PET-OMAD-S (machine-learned potential) gives a (11-20)-oriented BaSrGa3Al surface (P3m1) (film thickness 4.4 Å) a surface energy per unit area of 0.77 J/m2. GFN1-xTB (tight binding) gives a neutral Ge vacancy (site 9 of 9) in Ge3Si (Cm) (36-atom cell) a calculated occupied-unoccupied gap of 0.000 eV.